Computed values

We ran optB86b-vdW on CrSi4NbN6 (space group P-3m1) and found that its density of states within about 0.4 eV of the Fermi energy is 0.337 states/eV per atom, its spin polarization P close to the Fermi level is 34.06 % and its maximum spin magnetic moment on a single atom is 2.959 μB.
When Ge (space group Fm-3m) (at 1.5 gigapascals) is calculated with DFT-LDA, the density of states within about 0.4 eV of the Fermi energy is 0.435 states/eV per atom and the H − H<sub>diamond</sub> is 250.8 meV atom⁻¹.
We ran GFN1-xTB (tight binding) on NbMo<sub>3</sub>S<sub>7</sub>Se (space group Pm) (-1.5% biaxial strain parallel to (001)) (remark: doubtful: it relaxed to a cell whose proportions differ from the given one's by over 8%) and found that its density of states within about 0.4 eV of the Fermi energy is 0.382 states/eV per atom, its elastic strain energy is 3.952 meV atom⁻¹ and its mean biaxial stress (tension positive) is -2.686 GPa.
When Li2NbSe2 (space group P-4m2) (P-4m2 order with 67% unlike pairs) is calculated with DFT (r2SCAN), the density of states within about 0.4 eV of the Fermi energy is 0.820 states/eV per atom.
When LuLaRu<sub>6</sub>Si<sub>4</sub> (space group P6/mmm) (-3% biaxial strain parallel to (0001)) is calculated with DFT (PBEsol), the density of states within about 0.4 eV of the Fermi energy is 0.855 states/eV per atom and the mean biaxial stress (tension positive) is -10.03 GPa.
When MgTi11Si8 (space group P4/m) (+1.6% biaxial strain in the (001) plane, other dimensions held) is calculated with DFT-LDA, the density of states within about 0.4 eV of the Fermi energy is 0.765 states/eV per atom.
When TiTaSi<sub>2</sub> (space group Pmm2) (at 2.5 gigapascals) is calculated with r²SCAN+SOC, the density of states within about 0.4 eV of the Fermi energy is 0.482 states/eV per atom.
When Bi (space group C2/m) is calculated with DFT (PBEsol) (remark: doubtful), the density of states within about 0.4 eV of the Fermi energy is 0.554 states/eV per atom and the ΔE relative to Pm-3m is -16.27 meV atom⁻¹.
When TaMoPt<sub>4</sub>Si<sub>6</sub> (space group Pm) (+1.6% strain applied along the [001] axis) is calculated with DFT-LDA, the density of states within about 0.4 eV of the Fermi energy is 0.247 states/eV per atom.
When LiGaIr<sub>4</sub>O<sub>8</sub> (space group F-43m) (cell parameters taken from LiInIr<sub>4</sub>O<sub>8</sub>) is calculated with DFT-LDA (remark: doubtful), the density of states within about 0.4 eV of the Fermi energy is 0.402 states/eV per atom.
We ran DFT (PBE) on SnGeSb<sub>4</sub>Se<sub>8</sub> (space group P2/m) and found that its density of states within about 0.4 eV of the Fermi energy is 0.442 states/eV per atom.
We ran DFT-LDA on thiospinel CuTi2S4 (space group Fd-3m) (-2% biaxial strain in the (001) plane) (remark: doubtful) and found that its density of states within about 0.4 eV of the Fermi energy is 0.439 states/eV per atom.
When W<sub>2</sub>GeSiO<sub>8</sub> (space group I-4) is calculated with DFT (r2SCAN), the density of states within about 0.4 eV of the Fermi energy is 0.396 states/eV per atom.
When Ni<sub>6</sub>MoSi<sub>6</sub> (space group P6/mmm) is calculated with DFT (PBEsol) (remark: doubtful), the density of states within about 0.4 eV of the Fermi energy is 0.428 states/eV per atom.
We ran DFT (PBE) on Fe<sub>2</sub>PtPdNi<sub>8</sub> (space group P2/m) (+2% biaxial strain parallel to (001)) and found that its density of states within about 0.4 eV of the Fermi energy is 1.115 states/eV per atom, its spin polarization P close to the Fermi level is -59.68 %, its maximum spin magnetic moment on a single atom is 2.982 μB, its elastic strain energy is 9.136 meV atom⁻¹ and its mean biaxial stress (tension positive) is 6.259 GPa.
We ran DFT-LDA on Pb3Si4C3Ge4 (space group R3m) (on the lattice of Sn3Si4C3Ge4) and found that its density of states within about 0.4 eV of the Fermi energy is 0.293 states/eV per atom.
When Sc<sub>2</sub>NbVAl<sub>4</sub>Sb<sub>4</sub> (space group C222) (+1.6% equibiaxial strain in (010), other strain components zero) is calculated with DFT (PBEsol), the density of states within about 0.4 eV of the Fermi energy is 0.557 states/eV per atom, the elastic strain energy is 6.531 meV atom⁻¹ and the mean biaxial stress (tension positive) is 3.383 GPa.
We ran DFT (PBE) on InAgO (space group Cmme) and found that its density of states within about 0.4 eV of the Fermi energy is 0.126 states/eV per atom.
We ran WC on Hf<sub>5</sub>ZrN<sub>6</sub> (space group P-62m) and found that its density of states within about 0.4 eV of the Fermi energy is 0.265 states/eV per atom.
When Ni<sub>6</sub>GeSi<sub>5</sub> (space group Pmm2) (-2.4% biaxial strain parallel to (001)) is calculated with DFT (PBEsol), the density of states within about 0.4 eV of the Fermi energy is 0.277 states/eV per atom, the elastic strain energy is 13.96 meV atom⁻¹ and the mean biaxial stress (tension positive) is -7.758 GPa.
When FeSbS<sub>4</sub> (space group Cm) is calculated with DFT-LDA, the density of states within about 0.4 eV of the Fermi energy is 0.780 states/eV per atom and the maximum spin magnetic moment on a single atom is 1.641 μB.
When In (space group R-3m) is calculated with DFT (PBEsol), the density of states within about 0.4 eV of the Fermi energy is 0.427 states/eV per atom and the ΔE relative to Pm-3m is -84.35 meV atom⁻¹.
When MnFe<sub>2</sub>Pt<sub>4</sub>Ni<sub>5</sub> (space group Pmmm) (+2% strain applied along the [100] axis) is calculated with DFT (r2SCAN), the density of states within about 0.4 eV of the Fermi energy is 0.569 states/eV per atom, the spin polarization P close to the Fermi level is -38.12 % and the maximum spin magnetic moment on a single atom is 3.813 μB.
We ran DFT-LDA on HfTiNbN<sub>3</sub> (space group P-3m1) (-3% strain applied along the [0001] axis) and found that its density of states within about 0.4 eV of the Fermi energy is 0.387 states/eV per atom.
When PbSi<sub>2</sub>S (space group Cm) is calculated with DFT-LDA, the density of states within about 0.4 eV of the Fermi energy is 0.258 states/eV per atom, the G<sub>Hill</sub> is 14.58 GPa and the isotropic Young's modulus in the Voigt–Reuss–Hill (VRH) scheme is 36.14 GPa.
We ran DFT-LDA on GaY2As3 (space group Cmcm) (at 6 GPa) and found that its density of states within about 0.4 eV of the Fermi energy is 0.235 states/eV per atom.
We ran DFT-LDA on Mo<sub>3</sub>Si<sub>5</sub>C<sub>8</sub> (space group P3m1) (+0.75% biaxial strain parallel to (0001)) and found that its density of states within about 0.4 eV of the Fermi energy is 0.403 states/eV per atom, its elastic strain energy is 1.273 meV atom⁻¹ and its mean biaxial stress (tension positive) is 3.488 GPa.
Measurements on HgMn (Pm-3m) find an ordered moment of 3.7 μB (powder, for Mn, neutron diffraction). We ran LDA (VWN) on CsCl-type HgMn and found that its density of states within about 0.4 eV of the Fermi energy is 0.644 states/eV per atom and its maximum spin magnetic moment on a single atom is 3.625 μB.
We ran DFT (r2SCAN) on Zr<sub>7</sub>NiSi<sub>8</sub> (space group Pm) and found that its density of states within about 0.4 eV of the Fermi energy is 0.417 states/eV per atom.
We ran SCAN on Zr<sub>2</sub>CN (space group Pnnm) and found that its density of states within about 0.4 eV of the Fermi energy is 0.306 states/eV per atom.
When SbB<sub>5</sub>N<sub>6</sub> (space group R32) is calculated with GFN1-xTB (tight binding), the density of states within about 0.4 eV of the Fermi energy is 0.399 states/eV per atom.
When Ti2ZrNbGe2Si6 (space group C222) (-0.8% biaxial strain in the (010) plane) is calculated with DFT (PBEsol), the density of states within about 0.4 eV of the Fermi energy is 0.295 states/eV per atom, the elastic strain energy is 1.867 meV atom⁻¹ and the mean biaxial stress (tension positive) is -2.545 GPa.